Calculated properties

B1WC predicts that KNaTa2O6 (space group Fm-3m) (-1.5% biaxial strain in the (001) plane) has a calculated smallest direct gap of 3.525 eV.
hybrid DFT (HSE06) predicts that Sc<sub>4</sub>SnO<sub>8</sub> (space group C2/m) has a calculated smallest direct gap of 5.802 eV.
DFT-LDA gives CaSnCl<sub>4</sub> (space group C2/m) an electron effective mass of 0.83 m_e.
DSH gives ZrPt<sub>2</sub>S<sub>5</sub>Se (space group Cm) a calculated band gap of 1.16 eV.
PBEsol+D3 predicts that BeZnS<sub>2</sub> (space group R3m) ((0001)-plane biaxial strain: -0.8%) has a calculated smallest direct gap of 3.108 eV.
hybrid DFT (HSE06) predicts that WMoRuCu (space group Pmm2) has a lowest optical phonon at the zone centre (negative if imaginary) of 89.53 cm⁻¹.
DFT (PBEsol) predicts that α-Al<sub>4</sub>SiC<sub>4</sub> (remark: without LO-TO splitting) has a highest zone-center phonon of 888 cm-1.
DFT (r2SCAN) gives ordered In<sub>0.2</sub>Al<sub>0.8</sub>Sb (space group R3m) a hole mass (harmonic mean over directions) of 0.203 m_e.
N12 predicts that Be<sub>2</sub>Si<sub>2</sub>P<sub>3</sub>Bi (space group C2) has a bulk modulus of 90 GPa.
PET-OMat-S (machine-learned potential) predicts that NbCuNi<sub>6</sub> (space group Cmmm) (pressure: 2 GPa) has a volume of 11.6 Å³/atom.
DFT (PBEsol) predicts that Cd<sub>2</sub>HgS<sub>3</sub> (space group P6<sub>3</sub>mc) has a formation energy of -0.49 eV/atom.
DFT (r2SCAN) gives MnAu<sub>5</sub> (space group P-62m) (pressure: 6 GPa) a calculated band gap of 0.00 eV.
DFT (r2SCAN) gives AlGaTe<sub>3</sub> (space group Cc) (remark: doubtful) a mean electronic relative permittivity of 8.001 and a long-wavelength refractive index (mean over directions) of 2.829.
DFT (r2SCAN) gives Ca<sub>2</sub>SiO<sub>4</sub> (calcium orthosilicate) (space group Fddd) a lowest optical phonon at the zone centre (negative if imaginary) of 113.5 cm⁻¹, a mean electronic relative permittivity of 2.937 and a long-wavelength refractive index (mean over directions) of 1.714. Measurements on Ca2SiO4 (larnite) find a refractive index of 1.715 (at 589 nm, single tabulated value).
DFT-LDA gives Zr<sub>6</sub>AuGa (space group Pm-3) a density of states within about 0.2 eV of the Fermi level of 0.931 states/eV per atom.
DFT (PBEsol) gives BeCd4Te5 (space group I-4) an electron effective mass of 0.09 m_e.